Computed values

## hexagonal Ti₂Zn intermetallic (space group P-62m, no. 189)
HSEsol results
remark: doubtful: the cell's symmetry or starting geometry may have kept it from a lower structure
lowest optical phonon at the zone centre (negative if imaginary): 117.9 cm⁻¹

## rhombohedral strontium bismuth selenide (Sr₃Bi₂Se₆) (space group R-3m, no. 166), under uniaxial strain of -1% in the [1-100] direction
rVV10 results
remark: without LO-TO splitting
highest zone-center phonon frequency: 192 cm⁻¹